r2SCAN on r2SCAN+rVV10 geometries predicts that an isolated slab with 6 metal-atom layers built from bulk ferroelectric Pca21 ZrO2 in the (001) orientation (polarization axis c, 1×2 in-plane supercell with 2 OH⁻ bound to the positively poled face and 2 H⁺ to the negatively poled face, 1 Hf replacing Zr per 53 Å² in the latter's outermost cation layer) (remark: the same calculation in r2SCAN+rVV10 missed its lab check) has a segregation energy from the film's middle (negative if favorable) of 0.043 eV per Hf.